Computed values

When LiAcBiH [P3m1] is calculated with DFT-r2SCAN, the E(VB) − E(VB−1) is 0.00 eV.
We ran DFT-r2SCAN on rhombohedral CaSbO3 [R3, No. 146] and found that its E(VB) − E(VB−1) is 1.71 eV.
When monoclinic AuBi3O6 [P2/m, No. 10] is calculated with DFT-r2SCAN, the E(VB) − E(VB−1) is 0.07 eV.
We ran r2SCAN+rVV10 on C5H5Br2N3 [Pbcn] and found that its E(VB) − E(VB−1) is 0.00 eV.
When tetragonal AuCs5I4 [I4/m, No. 87] is calculated with r2SCAN+rVV10, the E(VB) − E(VB−1) is 0.51 eV.
When monoclinic LaKSiS4 [P2_1/m, No. 11] is calculated with r2SCAN+rVV10, the E(VB) − E(VB−1) is 0.16 eV.
We ran r2SCAN+rVV10 on K2SrSnSe4 [I-42m] and found that its E(VB) − E(VB−1) is 0.08 eV.
When trigonal NaKFrSb [P-3m1, No. 164] is calculated with r2SCAN+rVV10, the E(VB) − E(VB−1) is 0.00 eV.
When CuAu-ordered AlGaN2 is calculated with DFT-r2SCAN, the E(VB) − E(VB−1) is 0.00 eV.
We ran DFT-r2SCAN on monoclinic TiLiF5 [C2/c, No. 15] and found that its E(VB) − E(VB−1) is 0.01 eV.
We ran DFT-r2SCAN on monoclinic CrLi4O5 [C2/c, No. 15] and found that its E(VB) − E(VB−1) is 0.00 eV.
When DyHoTm2N4 [P2/m] is calculated with DFT-r2SCAN, the E(VB) − E(VB−1) is 0.00 eV.
When tetragonal Cu2BrCl [I-42d, No. 122] is calculated with DFT-r2SCAN, the E(VB) − E(VB−1) is 0.00 eV.
When BaB2S4 [Cc] is calculated with DFT-r2SCAN, the E(VB) − E(VB−1) is 0.02 eV.
We ran DFT-r2SCAN on TlBi2InO6 [R3] and found that its E(VB) − E(VB−1) is 0.04 eV.
We ran r2SCAN+rVV10 on Fr4AuBr3 [Cmmm] and found that its E(VB) − E(VB−1) is 0.92 eV.
We ran DFT-r2SCAN on Ag2SiP2 [I-42d] and found that its E(VB) − E(VB−1) is 0.87 eV.
When monoclinic FrGaSe2O8 [C2/m, No. 12] is calculated with DFT-r2SCAN, the E(VB) − E(VB−1) is 0.13 eV.
We ran DFT-r2SCAN on triclinic NaBi3O10P2 [P1, No. 1] and found that its E(VB) − E(VB−1) is 0.13 eV.
We ran DFT-r2SCAN on monoclinic CuLa2S4 [P2_1/c, No. 14] and found that its E(VB) − E(VB−1) is 0.09 eV.
We ran DFT-r2SCAN on monoclinic NbLi3O4 [C2/m, No. 12] and found that its E(VB) − E(VB−1) is 0.00 eV.
We ran r2SCAN+rVV10 on monoclinic N2S3Cl2 [P2_1, No. 4] and found that its E(VB) − E(VB−1) is 0.09 eV.
We ran DFT-r2SCAN on orthorhombic ZrZnCa2S5 [Cmc2_1, No. 36] and found that its E(VB) − E(VB−1) is 0.14 eV.
We ran r2SCAN+rVV10 on triclinic C18H18Br2O10 [P-1, No. 2] and found that its E(VB) − E(VB−1) is 0.00 eV.